{"formula": "Cu", "sg": "Fm-3m", "case": "cleavage through a sheet of Te on Cu sites in the (111) plane, 4.52 Te per nm² or 1 per 4 primitive cells of the plane, neutral cell, cut between atomic planes 2.06 Å apart", "xc": "r2SCAN+rVV10 on r2SCAN geometries", "remark": "not checked against measurements", "Griffith work of fracture after relaxation (both fracture surfaces together) [J/m^2]": 1.605}